Simulation summary

- H-saturated Si(100)-2×1 (two H per dimer, one on each Si), reaction Si-H* + B(OEt)3 → Si-B(OEt)2* + EtOH (ligand exchange on a hydrogen-ended surface), 1.18 nm² supercell: HSE06-D3(BJ)//r2SCAN+rVV10 (remark: not checked against measurements) energy of adsorption of the unreacted species (exothermic taken as negative) -0.62 eV, reaction energy after byproduct desorption, relative to the separated reactants 0.94 eV, ΔE from infinitely separated reactants to infinitely separated products for the best of the sites tested 0.82 eV, reaction energy from isolated reactants to adsorbed products (before desorption) 0.61 eV, ΔE for desorption of the volatile product 0.33 eV
- α-cristobalite SiO2(101) with 4.9 single silanols per nm², reaction O-H* + SiMe4 → O-SiMe3* + CH4 (first ligand exchange), 1.63 nm² cell: HSE06-D3(BJ)//r2SCAN+rVV10 with a ωB97M-V cluster correction (remark: not checked against measurements) energy of adsorption of the unreacted species (exothermic taken as negative) -0.47 eV, reaction energy after byproduct desorption, relative to the separated reactants -1.67 eV, reaction energy from isolated reactants to adsorbed products (before desorption) -1.86 eV, ΔE for desorption of the volatile product 0.19 eV
- β-Si3N4(0001) slab capped with 6.0 NH2/nm² and 6.0 NH/nm², etch step (*N)2(*NH)GeF + HCl(g) → (*N)2GeClF···*NH2 (HCl adding across the Ge-N back bond (to *NH); Ge in place of the reacting Si atom), 1.50 nm² surface cell: r2SCAN+rVV10 (remark: not checked against measurements; a proton is already shared or passed in the adsorbed state) adsorption energy of the pre-reaction complex (negative if exothermic) -1.10 eV
- germanium (100)-(2×1) with a single hydrogen on each dimer atom, etch step (*Ge)2GeBr2 + Br(g) → (*Ge)GeBr3 + *Ge• (Br• breaking the Ge-Ge back bond; once the site has reacted with 1 HBr), 1.28 nm² surface cell: HSE06-D3(BJ)//r2SCAN+rVV10 (remark: not checked against measurements; its electronic state is in doubt; the radical is already chemically bound; without the halogen atom's spin-orbit coupling) adsorption energy of the unreacted molecule (negative = exothermic) -0.92 eV